According to LDA, scandium at the titanium position in Al₄ZnNi₂Ti in #139 (1-in-4 replacement) (remark: doubtful: it includes the strain energy of another functional's geometry) has a substitutional energy of 0.15 eV.

According to r²SCAN+rVV10, sulfur at the nitrogen position in Zr₄N in #221 (1-in-8 replacement) (remark: doubtful) has a substitutional energy of 0.51 eV.

At the r2SCAN level, Ru2CuAl6 in C2/m shows a calculated electronic band gap of 0.00 eV.

According to PBEsol, a neutral Hf-on-Sc antisite in ScHfN2 in R-3m (28-atom cell, from the pure elements) has a defect formation energy of 0.51 eV.